[RPBE//rev-vdW-DF2] reaction Ni(CH2CHCH2)(Cp)* → Ni(CH2CHCH2)* + (Cp)* on Ni-terminated δ-Ni2Si(100) (axes b < a < c) precovered with 7.6 H per nm², 1.05 nm² cell (remark: the layer rearranges into a higher form than its reference, and a lower one may exist; it binds differently on the clean surface): transition-state destabilization relative to the clean surface, both energies referenced to the gas (positive = less stable) = 1.44 eV
[RPBE//r2SCAN+rVV10] H-covered Si(001)-2×1, strained by −1.5% in its plane, neutral N atom on Si's site, 2.29 nm² cell (remark: r2SCAN+rVV10 missed its lab check; includes a rearrangement of the surface; the dopant has lost some of that site's bonds): ΔE_seg (L9 → L2), <0 favourable = -0.69 eV